Calculated properties

formula  symmetry  theory  result
RuSr2SbO6  No. 14  r²SCAN  mean Bader effective charge Q_B of Sr 1.63 e; mean Bader effective charge Q_B of Ru 1.57 e; mean Bader effective charge Q_B of Sb 3.00 e; mean Bader effective charge Q_B of O -1.30 e
USr2CsO5  No. 71  r2SCAN+U  mean Bader effective charge Q_B of Cs 0.81 e; mean Bader effective charge Q_B of Sr 1.60 e; mean Bader effective charge Q_B of U 2.73 e; mean Bader effective charge Q_B of O -1.35 e
PtNi3Fe4  No. 51  r²SCAN  mean Bader effective charge Q_B of Fe 0.44 e; mean Bader effective charge Q_B of Ni -0.22 e; mean Bader effective charge Q_B of Pt -1.09 e
SnAuLa  No. 216  r²SCAN  mean Bader effective charge Q_B of La 1.59 e; mean Bader effective charge Q_B of Au -1.29 e; mean Bader effective charge Q_B of Sn -0.31 e
C16H6Cl2N4  No. 14  r2SCAN+rVV10  mean Bader effective charge Q_B of C 0.30 e; mean Bader effective charge Q_B of H 0.11 e; mean Bader effective charge Q_B of N -1.24 e; mean Bader effective charge Q_B of Cl -0.21 e
C6H22CuN4O8  No. 2  r2SCAN+rVV10  mean Bader effective charge Q_B of N -1.14 e; mean Bader effective charge Q_B of H 0.40 e; mean Bader effective charge Q_B of Cu 1.08 e; mean Bader effective charge Q_B of C 0.81 e; mean Bader effective charge Q_B of O -1.28 e
Al2GaLa  No. 63  r²SCAN  mean Bader effective charge Q_B of La 1.30 e; mean Bader effective charge Q_B of Ga -1.12 e; mean Bader effective charge Q_B of Al -0.09 e
Ca2InSn3  Cmmm  r²SCAN  mean Bader effective charge Q_B of Ca 1.31 e; mean Bader effective charge Q_B of In -0.17 e; mean Bader effective charge Q_B of Sn -0.82 e
MnV3Ti2  No. 166  r²SCAN  mean Bader effective charge Q_B of Ti 1.11 e; mean Bader effective charge Q_B of V -0.20 e; mean Bader effective charge Q_B of Mn -1.62 e
Ga3ZnMg3  No. 12  r²SCAN  mean Bader effective charge Q_B of Mg 1.54 e; mean Bader effective charge Q_B of Zn -0.78 e; mean Bader effective charge Q_B of Ga -1.28 e
GdCsP4O12  No. 14  r²SCAN  mean Bader effective charge Q_B of Cs 0.91 e; mean Bader effective charge Q_B of Gd 2.36 e; mean Bader effective charge Q_B of P 3.87 e; mean Bader effective charge Q_B of O -1.56 e
Ir4NiFe5  No. 123  r²SCAN  mean Bader effective charge Q_B of Fe 0.73 e; mean Bader effective charge Q_B of Ni -0.40 e; mean Bader effective charge Q_B of Ir -0.82 e
CuAgO2  No. 5  r2SCAN+U  mean Bader effective charge Q_B of Ag 0.90 e; mean Bader effective charge Q_B of Cu 1.12 e; mean Bader effective charge Q_B of O -1.01 e
C20H18N4O15P2V4  No. 2  r2SCAN+rVV10  mean Bader effective charge Q_B of N -1.34 e; mean Bader effective charge Q_B of H 0.17 e; mean Bader effective charge Q_B of V 2.20 e; mean Bader effective charge Q_B of C 0.20 e; mean Bader effective charge Q_B of P 3.88 e; mean Bader effective charge Q_B of O -1.22 e
wurtzite LiCl  -  r²SCAN  mean Bader effective charge Q_B of Li 0.90 e; mean Bader effective charge Q_B of Cl -0.90 e
Ga2Cu5Ti  No. 123  r²SCAN  mean Bader effective charge Q_B of Ti 1.34 e; mean Bader effective charge Q_B of Cu -0.26 e; mean Bader effective charge Q_B of Ga -0.02 e
BaPd2Au  R-3m  r²SCAN  mean Bader effective charge Q_B of Ba 1.26 e; mean Bader effective charge Q_B of Pd -0.39 e; mean Bader effective charge Q_B of Au -0.48 e
Au2Ag5Ge  No. 55  r²SCAN  mean Bader effective charge Q_B of Ag 0.12 e; mean Bader effective charge Q_B of Au -0.40 e; mean Bader effective charge Q_B of Ge 0.22 e
UBeSr2S5  No. 36  r²SCAN  mean Bader effective charge Q_B of Sr 1.56 e; mean Bader effective charge Q_B of Be 1.67 e; mean Bader effective charge Q_B of U 2.09 e; mean Bader effective charge Q_B of S -1.37 e
Ga8Fe4La  No. 139  r²SCAN  mean Bader effective charge Q_B of La 1.39 e; mean Bader effective charge Q_B of Fe -0.06 e; mean Bader effective charge Q_B of Ga -0.14 e
PbNiMo2O8  P-3m1  r2SCAN+U  mean Bader effective charge Q_B of Pb 1.55 e; mean Bader effective charge Q_B of Ni 1.47 e; mean Bader effective charge Q_B of Mo 2.75 e; mean Bader effective charge Q_B of O -1.07 e
SrTl2Cl4  No. 91  r2SCAN+rVV10  mean Bader effective charge Q_B of Tl 0.75 e; mean Bader effective charge Q_B of Sr 1.62 e; mean Bader effective charge Q_B of Cl -0.78 e
ordered Sr2NBr0.8Cl0.2  No. 166  r²SCAN  mean Bader effective charge Q_B of Sr 1.43 e; mean Bader effective charge Q_B of N -2.02 e; mean Bader effective charge Q_B of Br -0.85 e; mean Bader effective charge Q_B of Cl -0.87 e
SnIn3Pt2Ba2  No. 8  r²SCAN  mean Bader effective charge Q_B of Ba 1.25 e; mean Bader effective charge Q_B of Pt -1.40 e; mean Bader effective charge Q_B of In 0.09 e; mean Bader effective charge Q_B of Sn 0.01 e